First-principles data

PBE0-D3(BJ) run on gaseous TaH5 finished: μ = 1.72 D, HOMO level = -8.74 eV, calculated HOMO–LUMO gap = 5.83 eV, zero-point correction = 83.4 kJ mol⁻¹, S°_298 = 261 J/(mol K), strongest IR band position (harmonic) = 1911 1/cm
B2GP-PLYP-D3(BJ)//ωB97X-D3(BJ) run on gaseous Pt(CO)3(PH3), name: tricarbonyl(phosphine)platinum (remark: not checked against measurements) finished: first vertical ionization energy = 8.58 eV, adiabatic ionization energy = 7.88 eV, electron affinity (adiabatic, anion in loosely held pieces) = 0.69 eV, VDE of the anion (dissociated into weakly bound fragments) = 1.44 eV